First-principles data

* Ca1 Mg2 O8 P2 in P-3, trigonal: GGA-PBEsol elastic constant C33 127.4 GPa, elastic constant C44 26.76 GPa, Poisson's ratio (Hill average) 0.344, longitudinal speed of sound in a polycrystal 6.976 km/s, transverse speed of sound in a polycrystal 3.406 km/s, elastic Debye temperature 479.6 K
* Al1 C1 Nb1 Ti1 in P-6m2, hexagonal: GGA-PBEsol elastic constant C33 289.7 GPa, elastic constant C44 132.0 GPa, Poisson's ratio (Hill average) 0.212, longitudinal speed of sound in a polycrystal 7.843 km/s, transverse speed of sound in a polycrystal 4.742 km/s, elastic Debye temperature 648.9 K
* C1 Mg1 Ti2 in P63/mmc, hexagonal: GGA-PBEsol elastic constant C33 185.4 GPa, elastic constant C44 6.84 GPa, Poisson's ratio (Hill average) 0.350
* As3 Cd4 Cs1 in P4/mmm, tetragonal: r²SCAN elastic constant C33 40.12 GPa, elastic constant C44 12.25 GPa, Poisson's ratio (Hill average) 0.269, longitudinal speed of sound in a polycrystal 2.968 km/s, transverse speed of sound in a polycrystal 1.669 km/s, elastic Debye temperature 181.9 K
* BaCa3Al8 in P3m1: GGA-PBEsol elastic constant C33 94.83 GPa, elastic constant C44 35.86 GPa, Poisson's ratio (Hill average) 0.213, longitudinal speed of sound in a polycrystal 5.940 km/s, transverse speed of sound in a polycrystal 3.589 km/s, elastic Debye temperature 422.0 K
* Cl6 Na2 Th1 in P-31m, trigonal: vdW-DF2 elastic constant C33 19.74 GPa, elastic constant C44 4.25 GPa, highest zone-centre vibration of the computed cell 273.9 cm⁻¹, Poisson's ratio (Hill average) 0.292
* Ca1 Fe1 Mn1 P2 in I-4m2, tetragonal: r²SCAN elastic constant C33 88.88 GPa, elastic constant C44 75.38 GPa, Poisson's ratio (Hill average) 0.178, longitudinal speed of sound in a polycrystal 6.376 km/s, transverse speed of sound in a polycrystal 3.991 km/s, elastic Debye temperature 534.0 K
* Ba2Pb2As2O in I4/mmm: HSE elastic constant C33 84.17 GPa, elastic constant C44 20.85 GPa, Poisson's ratio (Hill average) 0.255, longitudinal speed of sound in a polycrystal 3.466 km/s, transverse speed of sound in a polycrystal 1.986 km/s, elastic Debye temperature 213.4 K
* Sc2 Ta1 Zn6 in P6/mmm, hexagonal: GGA-PBEsol elastic constant C33 153.9 GPa, elastic constant C44 67.91 GPa, Poisson's ratio (Hill average) 0.239, longitudinal speed of sound in a polycrystal 5.130 km/s, transverse speed of sound in a polycrystal 3.003 km/s, elastic Debye temperature 394.6 K
* Ta4GeSi in I422: GGA-PBEsol elastic constant C33 321.5 GPa, elastic constant C44 129.1 GPa, Drude plasma energy (mean over directions) 3.397 eV, Drude plasma energy (in the basal plane) 3.155 eV, Drude plasma energy (along c) 3.836 eV, resistivity times mean free path, ρλ (mean over directions) 17.08 10⁻¹⁶ Ω m²
* Cs5CuO2Te in P4/mmm: GGA-PBEsol elastic constant C33 38.10 GPa, elastic constant C44 4.77 GPa, Poisson's ratio (Hill average) 0.339, longitudinal speed of sound in a polycrystal 2.580 km/s, transverse speed of sound in a polycrystal 1.275 km/s, elastic Debye temperature 128.8 K
* LiKAl2S4 in I-4: GGA-PBEsol elastic constant C33 28.42 GPa, elastic constant C44 18.73 GPa, Poisson's ratio (Hill average) 0.306, longitudinal speed of sound in a polycrystal 4.955 km/s, transverse speed of sound in a polycrystal 2.619 km/s, elastic Debye temperature 310.4 K
* Ta4ON in I-4m2: GGA-PBEsol elastic constant C33 432.3 GPa, elastic constant C44 93.31 GPa, Drude plasma energy (mean over directions) 4.875 eV, Drude plasma energy (in the basal plane) 5.031 eV, Drude plasma energy (along c) 4.546 eV, resistivity times mean free path, ρλ (mean over directions) 11.72 10⁻¹⁶ Ω m²
* In1 Lu1 Se2 in Cm, monoclinic: GGA-PBEsol (remark: doubtful: it relaxed to a cell whose proportions differ from the given one's by over 8%) elastic constant C33 91.42 GPa, elastic constant C44 22.53 GPa, Poisson's ratio (Hill average) 0.267, longitudinal speed of sound in a polycrystal 3.251 km/s, transverse speed of sound in a polycrystal 1.832 km/s, elastic Debye temperature 204.2 K
* Ga2Se5 in I4/m: DFT-LDA elastic constant C33 99.19 GPa, elastic constant C44 20.70 GPa, Poisson's ratio (Hill average) 0.170, longitudinal speed of sound in a polycrystal 3.427 km/s, transverse speed of sound in a polycrystal 2.161 km/s, elastic Debye temperature 247.8 K
* F1 Hg1 K1 in P4/nmm, tetragonal: GGA-PBEsol elastic constant C33 18.37 GPa, elastic constant C44 3.93 GPa, Poisson's ratio (Hill average) 0.317, longitudinal speed of sound in a polycrystal 2.164 km/s, transverse speed of sound in a polycrystal 1.119 km/s, elastic Debye temperature 130.3 K
* Rh5Pb in R32: GGA-PBEsol elastic constant C33 373.2 GPa, elastic constant C44 46.92 GPa, Poisson's ratio (Hill average) 0.372, longitudinal speed of sound in a polycrystal 4.898 km/s, transverse speed of sound in a polycrystal 2.213 km/s, elastic Debye temperature 302.1 K
* Co2 Ga1 Ge2 in P-3m1, trigonal: GGA-PBEsol elastic constant C33 342.8 GPa, elastic constant C44 60.91 GPa, Poisson's ratio (Hill average) 0.315, longitudinal speed of sound in a polycrystal 5.428 km/s, transverse speed of sound in a polycrystal 2.821 km/s, elastic Debye temperature 396.2 K
* Au6 Ga1 Nb1 in P4/mmm, tetragonal: GGA-PBEsol elastic constant C33 168.1 GPa, elastic constant C44 31.57 GPa, Poisson's ratio (Hill average) 0.465, longitudinal speed of sound in a polycrystal 3.299 km/s, transverse speed of sound in a polycrystal 0.846 km/s, elastic Debye temperature 111.8 K
* ordered GaP0.25As0.75 in P-4m2, tetragonal: r²SCAN elastic constant C33 123.9 GPa, elastic constant C44 62.78 GPa, Poisson's ratio (Hill average) 0.233, Vickers hardness (empirical estimate) 7.538 GPa, longitudinal speed of sound in a polycrystal 5.344 km/s, transverse speed of sound in a polycrystal 3.151 km/s
* Hf1 Mo2 N6 Nb3 in P3m1, trigonal: GGA-PBEsol elastic constant C33 607.8 GPa, elastic constant C44 104.4 GPa, Poisson's ratio (Hill average) 0.306, longitudinal speed of sound in a polycrystal 7.396 km/s, transverse speed of sound in a polycrystal 3.910 km/s, elastic Debye temperature 596.5 K
* ordered In0.5Al0.5Y2Zn in R-3m, rhombohedral: GGA-PBEsol elastic constant C33 144.0 GPa, elastic constant C44 34.18 GPa, Poisson's ratio (Hill average) 0.255, longitudinal speed of sound in a polycrystal 4.610 km/s, transverse speed of sound in a polycrystal 2.643 km/s, elastic Debye temperature 306.9 K
* Hf1 Pt1 S6 Ti1 in P3m1, trigonal: rVV10 elastic constant C33 41.35 GPa, elastic constant C44 13.62 GPa, Poisson's ratio (Hill average) 0.240
* Nb2 Ru1 Ti2 in R-3m, rhombohedral: HSE elastic constant C33 286.3 GPa, elastic constant C44 56.61 GPa, highest zone-centre vibration of the computed cell 275.7 cm⁻¹, Poisson's ratio (Hill average) 0.351, longitudinal speed of sound in a polycrystal 5.745 km/s, transverse speed of sound in a polycrystal 2.753 km/s
* Cu1 Ga5 Zr3 in P-62m, hexagonal: GGA-PBEsol elastic constant C33 188.7 GPa, elastic constant C44 80.12 GPa, Poisson's ratio (Hill average) 0.308, longitudinal speed of sound in a polycrystal 5.062 km/s, transverse speed of sound in a polycrystal 2.666 km/s, elastic Debye temperature 347.1 K
* C1 Ti6 Zn2 in P4/mmm, tetragonal: GGA-PBEsol elastic constant C33 211.0 GPa, elastic constant C44 88.61 GPa, Poisson's ratio (Hill average) 0.234, longitudinal speed of sound in a polycrystal 6.881 km/s, transverse speed of sound in a polycrystal 4.053 km/s, elastic Debye temperature 545.3 K
* Co1 Rh1 Ta1 in P63/mmc, hexagonal: GGA-PBEsol elastic constant C33 474.5 GPa, elastic constant C44 67.78 GPa, Poisson's ratio (Hill average) 0.338, longitudinal speed of sound in a polycrystal 5.363 km/s, transverse speed of sound in a polycrystal 2.654 km/s, elastic Debye temperature 372.6 K
* Hg1 Pb2 Sn1 Te4 in P4mm, tetragonal: DFT-LDA elastic constant C33 113.0 GPa, elastic constant C44 10.06 GPa, Poisson's ratio (Hill average) 0.311, longitudinal speed of sound in a polycrystal 3.058 km/s, transverse speed of sound in a polycrystal 1.601 km/s, elastic Debye temperature 171.1 K
* ordered Ga0.8Al0.2Sb0.8As0.2 in I-4m2, tetragonal: DFT-LDA elastic constant C33 90.60 GPa, elastic constant C44 43.72 GPa, Poisson's ratio (Hill average) 0.249, Vickers hardness (empirical estimate) 5.332 GPa, longitudinal speed of sound in a polycrystal 4.431 km/s, transverse speed of sound in a polycrystal 2.561 km/s
* C1 Ge2 Pb2 Sn3 in R3m, rhombohedral: r²SCAN elastic constant C33 93.65 GPa, elastic constant C44 19.76 GPa, highest zone-centre vibration of the computed cell 599.1 cm⁻¹, Poisson's ratio (Hill average) 0.277, longitudinal speed of sound in a polycrystal 3.383 km/s, transverse speed of sound in a polycrystal 1.878 km/s
* Cr1 Rh2 in P63/mmc, hexagonal: HSE elastic constant C33 521.0 GPa, elastic constant C44 107.2 GPa, Poisson's ratio (Hill average) 0.262, longitudinal speed of sound in a polycrystal 6.628 km/s, transverse speed of sound in a polycrystal 3.763 km/s, elastic Debye temperature 532.7 K
* Sn3SSe3Te2 in P3m1: rVV10 elastic constant C33 26.95 GPa, elastic constant C44 8.63 GPa, Poisson's ratio (Hill average) 0.330